Simulation summary

crystal, symmetry, theory, magnetization M [Bohr magnetons per atom]
HfZrVTe2Se4, No. 1, HISS, 0.18